1. VFeCoGa (F-43m), +1.6% biaxial strain in the (001) plane, other dimensions held: DFT-PBEsol (remark: without LO-TO splitting) highest zone-center phonon 244 cm-1
2. Ti2RhPtSi2 (P-6m2, hexagonal), fixed Ti2RhPtGa2 cell: DFT-PBEsol (remark: without LO-TO splitting) highest zone-center phonon 300 cm-1